{"formula": "monoclinic ordered HfTaSeTe0.5S2.5", "sg": "Cm, #8", "xc": "rVV10", "formation energy [eV per atom]": -1.15}
{"formula": "rhombohedral KRhTe2", "sg": "R-3m, #166", "case": "neutral O in an interstitial position (O(i)), 28-atom cell", "xc": "DFT (r2SCAN)", "largest shift of a host atom [Å]": 0.251}
{"formula": "cubic VCrFe2", "sg": "F-43m, #216", "xc": "r2SCAN+SOC", "remark": "doubtful", "net magnetic moment [μB per atom]": 0.73}
{"formula": "monoclinic ordered HfS1.5Te0.5", "sg": "C2/m, #12", "case": "two-dimensional crystal, 1 layer", "xc": "HSE06+D3", "mean distance to the nearest neighbour [Å]": 2.584, "height between the outermost atoms [Å]": 3.283, "lattice constant a [Å]": 3.708, "lattice constant b [Å]": 6.388}